Simulation summary

[PBEsol ΔSCF on r2SCAN+rVV10 geometries] (101) face of alpha-cristobalite SiO2 with 2.4 O-bound trimethylsilyl groups and 2.4 OH groups per square nanometre, Si atom (in Cl2Si; bonded to 2 Cl, and to C and Si of the surface) of reacted SiCl2 (turned into CH3Cl2Si (with CH3 from the slab, on Si)), at a coverage of 0.61/nm² (remark: its lab check passed, but had no case like this; one of several forms of this termination; other products may be lower): binding energy E_b of the silicon 2p3/2 level with respect to the vacuum level of the surface without adsorbates (calibrated to one measured line) = 106.34 eV, silicon 2p3/2 core-electron binding energy shift (ΔCEBE) from the same level in the substrate = -1.24 eV
[HSE06 ΔSCF on r2SCAN+rVV10 geometries] clean Si(100)-p(2×2) with buckled dimers, Si atom (in Cl3Si; bonded to 3 Cl, and to Si of the surface) of the adsorbed product of the step SiCl3* → SiCl2* + Cl* (earlier: Si2Cl6 dissociates at its bond to SiCl3; SiCl3 = trichlorosilyl), at a coverage of 0.85/nm² (remark: its lab check passed, but had no case like this; the product may have lower forms): binding energy E_b of the silicon 2p3/2 level with respect to the vacuum level of the surface without adsorbates (calibrated to one measured line) = 107.44 eV, silicon 2p3/2 core-electron binding energy shift (ΔCEBE) from the same level in the substrate = 3.15 eV
[RPBE ΔSCF on r2SCAN+rVV10 geometries] bare NiSi(010), in the setting Pnma, whose b is the shortest axis, surface Si atom (bonded to 4 Ni and Si, and to Si of the adsorbate; 0.2 Å above the adsorbate-free surface's top heavy atom) beside reacted SiMe3(NHSiMe3) (split into C3H9Si (on Si) and C3H10NSi (on Si)), coverage 0.44 per nm² (remark: its lab check passed, but had no case like this; the thin slab distorts; the surface is metastable, as it has a lower form; other products may be lower): Si 2p3/2 core-level binding energy relative to E_F (calibrated against one experimental peak) = 99.05 eV, silicon 2p3/2 core-electron binding energy shift (ΔCEBE) from the same level in the substrate = -0.62 eV
[PBEsol ΔSCF on r2SCAN+rVV10 geometries] clean (110) surface of tungsten, Si atom (bonded to 4 O, and to W of the surface) of intact adsorbed Si(OEt)4, at a coverage of 0.88/nm² (remark: its lab check passed, but had no case like this; partly dissociated, with a bond stretched by over 18%; at best metastable, as a reacted form is lower): Si 2p3/2 core-level binding energy relative to E_F (calibrated against one experimental peak) = 101.60 eV
[PBEsol ΔSCF on r2SCAN+rVV10 geometries] clean β-Si3N4(10-10) slab, surface Si atom (bonded to H and 3 N; 0.5 Å above the adsorbate-free surface's top heavy atom) beside reacted SiH4 (split into SiH3 (on N) and H (on Si)), at a coverage of 0.76/nm² (remark: its lab check passed, but had no case like this; other products may be lower): binding energy E_b of the silicon 2p3/2 level with respect to the vacuum level of the surface without adsorbates (calibrated to one measured line) = 107.25 eV, silicon 2p3/2 core-electron binding energy shift (ΔCEBE) from the same level in the substrate = -0.02 eV
[HSE06 ΔSCF on r2SCAN+rVV10 geometries] pristine InAs (110) facet, Si atom (in SiH3; bonded to 3 H, and to As of the surface) of the adsorbed product of the step SiH3(NiPr2) → SiH3* + NiPr2*, at a coverage of 0.64/nm² (remark: its lab check passed, but had no case like this; the product may have lower forms): binding energy E_b of the silicon 2p3/2 level with respect to the vacuum level of the surface without adsorbates (calibrated to one measured line) = 105.25 eV
[PBEsol ΔSCF on r2SCAN+rVV10 geometries] a-Ta2O5 with OH coverage of 4.7 nm⁻², Si atom (in C5H16NSi, which has no bond to the surface; bonded to 3 C and N) of reacted SiMe3(NMe2) (turned into C5H16NSi (with H from the slab, with no bond to the surface)), at a coverage of 0.79/nm² (remark: its lab check passed, but had no case like this; one small patch, and a learned potential made the glass; the surface is metastable, as it has a lower form; other products may be lower): binding energy E_b of the silicon 2p3/2 level with respect to the vacuum level of the surface without adsorbates (calibrated to one measured line) = 106.41 eV
[HSE06 ΔSCF on r2SCAN+rVV10 geometries] clean 4H-SiC (11-20), surface Si atom (bonded to 3 C, and to C of the adsorbate; 0.1 Å above the adsorbate-free surface's top heavy atom) beside reacted SiMe3(NMe2) (split into C4H12NSi (on C and Si) and CH3 (on Si)), at a coverage of 0.93/nm² (remark: its lab check passed, but had no case like this; other products may be lower): binding energy E_b of the silicon 2p3/2 level with respect to the vacuum level of the surface without adsorbates (calibrated to one measured line) = 105.41 eV, silicon 2p3/2 core-electron binding energy shift (ΔCEBE) from the same level in the substrate = -0.16 eV
[HSE06 ΔSCF on r2SCAN+rVV10 geometries] Si0.5Ge0.5(100), with OH on each dimer's Si and H on its Ge, on alternate sides of the row, surface Si atom (bonded to H, Si and 2 Ge; 1.6 Å below the adsorbate-free surface's top heavy atom) beside reacted SiHCl3 (split into Cl3HOSi (with OH from the slab, with no bond to the surface) and H (on Si)), coverage 0.82 per nm² (remark: its lab check passed, but had no case like this; one random arrangement of the alloy; other products may be lower): binding energy E_b of the silicon 2p3/2 level with respect to the vacuum level of the surface without adsorbates (calibrated to one measured line) = 103.87 eV, silicon 2p3/2 core-electron binding energy shift (ΔCEBE) from the same level in the substrate = 0.14 eV
[RPBE ΔSCF on r2SCAN+rVV10 geometries] bare Co(0001), Si atom (in ClHSi; bonded to H and Cl, and to 3 Co of the surface) of reacted SiH3Cl (split into ClH2Si (on Co) and H (on Co)), coverage 1.19 per nm² (remark: its lab check passed, but had no case like this; other products may be lower): Si 2p3/2 core-level binding energy relative to E_F (calibrated against one experimental peak) = 100.31 eV
[HSE06 ΔSCF on r2SCAN+rVV10 geometries] amorphous HfO2 with 6.7 F per nm², Si atom (bonded to 4 F, and to O of the surface) of intact adsorbed SiF4, coverage 0.84 per nm² (remark: its lab check passed, but had no case like this; one small patch, and a learned potential made the glass; the surface is metastable, as it has a lower form; a bond of the surface opens): binding energy E_b of the silicon 2p3/2 level with respect to the vacuum level of the surface without adsorbates (calibrated to one measured line) = 109.55 eV
[r2SCAN ΔSCF on r2SCAN+rVV10 geometries] Ir(111), with a quarter layer of O in fcc hollows (2×2), Si atom (bonded to 4 Br, and to O and Ir of the surface) of intact adsorbed SiBr4, coverage 0.98 per nm² (remark: its lab check passed, but had no case like this; at best metastable, as a reacted form is lower): Si 2p3/2 core-level binding energy relative to E_F (calibrated against one experimental peak) = 101.37 eV